HISS gives H_i near the SiO₂/Si₀.₇₅Ge₀.₂₅(001) interface, Si₀.₇₅Ge₀.₂₅ coherently strained to Si (0.9 Å from interface 2 in a-SiO₂, bonded to 1 O for q = +1 and to 1 Si for q = -1) (remark: one site in one model; shallow levels aren't counted; its rebonding leaves an atom further out short of a bond; a lower state of another sort isn't counted) an equilibrium charge state with EF = E_VBM of Si₀.₇₅Ge₀.₂₅ of 1 e and a stable charge state for the Fermi level at the Si₀.₇₅Ge₀.₂₅ conduction band minimum of -1 e.